Calculated properties

chalcopyrite ZnSiAs2 by RPBE (remark: of the electrons alone, at long wavelengths) -> optical refractive index 3.62, birefringence Δn 0.0581; vs expt.: refractive index = 3.19 (chalcopyrite, at 10600 nm)